DFT results

r²SCAN+rVV10 predicts that Ag2Ta2Se5 (R-3m) has a net spin moment of 0.00 μB/atom.
r2SCAN predicts that K4BN2Cl (P321) has a net spin moment of 0.00 μB/atom.
r²SCAN+rVV10 predicts that NbRuS4 (C2/m) has a net spin moment of 0.00 μB/atom.
r2SCAN predicts that CuAl3O6 (Pc) has a net spin moment of 0.00 μB/atom.
r2SCAN predicts that Mn2PdAl (I4/mmm) (remark: the magnetic order is undecided) has a net spin moment of 0.00 μB/atom.
r2SCAN predicts that PbIn2S4 (Pnma) has a net spin moment of 0.00 μB/atom.
r2SCAN predicts that Ba2NiO4 (I4/mmm) (remark: the magnetic order is undecided) has a net spin moment of 0.11 μB/atom.
r2SCAN gives DyZr3N2 (Pmma) (remark: 4f moments left out; the magnetic order is undecided) a net spin moment of 0.04 μB/atom.
r2SCAN predicts that Cs4RbAu4 (I4/m) (remark: the magnetic order is undecided) has a net spin moment of 0.07 μB/atom.
r2SCAN predicts that Li4BaAl2P4 (Immm) has a net spin moment of 0.00 μB/atom.
r²SCAN+U+rVV10 gives TiW2O7 (Pbam) a net spin moment of 0.00 μB/atom.
r²SCAN+U predicts that ZnMn4O5 (P63mc) has a net spin moment of 0.00 μB/atom.
r2SCAN gives TiCrSi2 (Pnma) a net spin moment of 0.00 μB/atom.
r²SCAN+rVV10 predicts that V2AlAs3 (P63/mcm) has a net spin moment of 0.00 μB/atom.
r²SCAN+U predicts that Ni2MnTiO6 (R3) has a net spin moment of 0.10 μB/atom.
r2SCAN gives Ga3N2 (P3m1) a net spin moment of 0.00 μB/atom.